Calculations on the gas-phase ligand exchange via proton transfer Al(C$_{2}$H$_{5}$)$_{3}$ + CH$_{3}$C(O)OH → Al(CH$_{3}$C(O)O)(C$_{2}$H$_{5}$)$_{2}$ + C$_{2}$H$_{6}$ with r2SCAN-D4//ωB97X-D3(BJ) yield a ΔH of reaction at 298 K of -238.0 kJ mol⁻¹.

Calculations on the gas-phase formation of Ti(CH3)I3 and Ga(CH3)2I from TiI4 and Ga(CH3)3 via ligand exchange with ωB97M-V//ωB97X-D3(BJ) (remark: not checked against measurements) yield a ΔH of reaction at 298 K of -15.4 kJ mol⁻¹, a ΔG of reaction at 100 °C and 1 bar of -24.6 kJ mol⁻¹, a ΔG of reaction at 200 °C and 1 bar of -28.1 kJ mol⁻¹, a ΔG of reaction at 300 °C and 1 bar of -31.8 kJ mol⁻¹ and a ΔG of reaction at 400 °C and 1 bar of -35.7 kJ mol⁻¹.

With PBE0-D3(BJ)//ωB97X-D3(BJ), we obtain for the gas-phase formation of InH$_{3}$ and BH$_{2}$Cl from InH$_{2}$Cl and BH$_{3}$ via ligand exchange (remark: not checked against measurements) a ΔH of reaction at 298 K of 22.4 kJ mol⁻¹.

Calculations on the gas-phase abstraction by NH$_{2}$ from Cu(acetylacetonate)2, giving Cu(CH$_{3}$C(O)CHC(CH$_{2}$)O)(acetylacetonate) + NH$_{3}$ (acac: acetylacetonate) with PBE0-D3(BJ)//ωB97X-D3(BJ) (remark: the same calculation in ωB97M-V missed its lab check on transition metals' reaction enthalpies) yield a ΔH of reaction at 298 K of -54.5 kJ mol⁻¹.

Calculations on the gas-phase ligand exchange SiH3N(CH3)2 + SiH(CH3)3 → SiH4 + Si(CH3)3(N(CH3)2) with PW6B95-D3(BJ)//ωB97X-D3(BJ) (remark: not checked against measurements) yield a ΔH of reaction at 298 K of -10.6 kJ mol⁻¹.

With ωB97M-V//ωB97X-D3(BJ), we obtain for the gas-phase ligand exchange In(CH3)3 + Al(N(CH3)2)3 → In(N(CH3)2)(CH3)2 + Al(N(CH3)2)2(CH3) (remark: not checked against measurements) a ΔH of reaction at 298 K of 36.2 kJ mol⁻¹, a ΔG of reaction at 100 °C and 1 bar of 33.9 kJ mol⁻¹, a ΔG of reaction at 200 °C and 1 bar of 33.1 kJ mol⁻¹, a ΔG of reaction at 300 °C and 1 bar of 32.4 kJ mol⁻¹ and a ΔG of reaction at 400 °C and 1 bar of 31.6 kJ mol⁻¹.

With ωB97M-V//ωB97X-D3(BJ), we obtain for the gas-phase abstraction Ru(acac)2(CO)2 + CH3 → Ru(CH3C(O)CHC(CH2)O)(acac)(CO)2 + CH4 (acac: acetylacetonate) (remark: this method missed its lab check on transition metals' reaction enthalpies) a ΔH of reaction at 298 K of -42.4 kJ mol⁻¹, a ΔG of reaction at 100 °C and 1 bar of -40.0 kJ mol⁻¹, a ΔG of reaction at 200 °C and 1 bar of -39.5 kJ mol⁻¹, a ΔG of reaction at 300 °C and 1 bar of -38.9 kJ mol⁻¹ and a ΔG of reaction at 400 °C and 1 bar of -38.3 kJ mol⁻¹.

Calculations on the vapor-phase protonolysis MeCpRh(chd) + CH$_{3}$OH → Rh(CH$_{3}$O)(chd) + MeCpH (MeCpH: 1-methylcyclopentadiene, chd: 1,3-cyclohexadiene) with PW6B95-D3(BJ)//ωB97X-D3(BJ) (remark: the same calculation in ωB97M-V missed its lab check on transition metals' reaction enthalpies) yield a ΔH of reaction at 298 K of 176.0 kJ mol⁻¹.

With PW6B95-D3(BJ)//ωB97X-D3(BJ), we obtain for the gas-phase protolysis MoH2(EtCp)2 + HCl → MoH2(EtCp)Cl + EtCpH (EtCpH: 1-ethylcyclopentadiene) (remark: the same calculation in ωB97M-V missed its lab check on transition metals' reaction enthalpies) a ΔH of reaction at 298 K of 129.8 kJ mol⁻¹.

With PW6B95-D3(BJ)//ωB97X-D3(BJ), we obtain for the gas-phase formation of Ta(CH$_{3}$)$_{3}$BrCl and HCl from Ta(CH$_{3}$)$_{3}$Cl$_{2}$ and HBr by protonolysis (remark: the same calculation in ωB97M-V missed its lab check on transition metals' reaction enthalpies) a ΔH of reaction at 298 K of 3.5 kJ mol⁻¹.

Calculations on the gas-phase formation of MoClF$_{4}$ and SiCl$_{3}$F from MoF$_{5}$ and SiCl$_{4}$ via ligand exchange with PW6B95-D3(BJ)//ωB97X-D3(BJ) (remark: not checked against measurements) yield a ΔH of reaction at 298 K of -57.4 kJ mol⁻¹.

Calculations on the gas-phase silylation Hf(N(CH3)2)3Cp + SiH4 → Hf(N(CH3)2)3(SiH3) + CpH with r2SCAN-D4//ωB97X-D3(BJ) (remark: not checked against measurements) yield a ΔH of reaction at 298 K of 158.6 kJ mol⁻¹.

Calculations on the gas-phase formation of WH(CH$_{3}$)$_{5}$ and AlH$_{2}$(CH$_{3}$) from W(CH$_{3}$)$_{6}$ and AlH$_{3}$ via ligand exchange with r2SCAN-D4//ωB97X-D3(BJ) (remark: not checked against measurements) yield a ΔH of reaction at 298 K of -51.1 kJ mol⁻¹.

Calculations on the gas-phase protolysis NbH3Cp2 + HI → NbH2Cp2I + H2 with r2SCAN-D4//ωB97X-D3(BJ) (remark: the same calculation in ωB97M-V missed its lab check on transition metals' reaction enthalpies) yield a ΔH of reaction at 298 K of -93.4 kJ mol⁻¹.

Calculations on the gas-phase oxidative addition Mo(EtCp)2 + Si2H6 → Mo(EtCp)2(SiH3)2 with PBE0-D3(BJ)//ωB97X-D3(BJ) (remark: the same calculation in ωB97M-V missed its lab check on transition metals' reaction enthalpies) yield a ΔH of reaction at 298 K of -182.9 kJ mol⁻¹.

Calculations on the gas-phase formation of Nb(NH$_{2}$)$_{4}$Cl and HCl from Nb(NH$_{2}$)$_{3}$Cl$_{2}$ and NH$_{3}$ by protonolysis with ωB97M-V//ωB97X-D3(BJ) (remark: this method missed its lab check on transition metals' reaction enthalpies) yield a ΔH of reaction at 298 K of 60.7 kJ mol⁻¹, a ΔG of reaction at 100 °C and 1 bar of 66.4 kJ mol⁻¹, a ΔG of reaction at 200 °C and 1 bar of 67.4 kJ mol⁻¹, a ΔG of reaction at 300 °C and 1 bar of 68.2 kJ mol⁻¹ and a ΔG of reaction at 400 °C and 1 bar of 68.8 kJ mol⁻¹.